compound & system & theory & remark & result \\
\hline
Ce-doped tetragonal HfO$_2$ (P42/nmc) with 6.25% of the cation sites substituted & in-plane lattice fixed to the polar phase's (001) plane at -3% biaxial strain, most stable orientation of this phase, one Hf$_{30}$Ce$_2$O$_{64}$ special quasirandom structure & r2SCAN+rVV10 & - & CN_eff(Ce) 7.4; mean Ce bond length 2.270 Å; CN_eff(Hf) 6.5; mean Hf bond length 2.122 Å; CN_eff(O) 3.3; mean O bond length 2.130 Å \\
monoclinic (P21/c) Hf0.5Zr0.5O2 with Ce on 6.25% of the cation sites & clamped to the polar phase's (111) plane at -1% biaxial strain, in its own lowest orientation, one quasi-random Hf15Zr15Ce2O64 cell & r2SCAN+rVV10 & the monoclinic phase is strongly distorted & CN_eff(Ce) 6.4; mean Ce bond length 2.256 Å; CN_eff(Hf) 6.3; mean Hf bond length 2.114 Å; CN_eff(Zr) 6.3; mean Zr bond length 2.131 Å \\
antipolar orthorhombic (Pbca) HfO2 with Ce on 12.5% of the cation sites, with the dopants filling adjacent cation planes in turn, normal to the polar phase's c axis & stress-free, Hf28Ce4O64 cell & r2SCAN+rVV10 & - & CN_eff(Ce) 6.8; mean Ce bond length 2.266 Å; CN_eff(Hf) 6.8; mean Hf bond length 2.139 Å; CN_eff(O) 3.4; mean O bond length 2.148 Å \\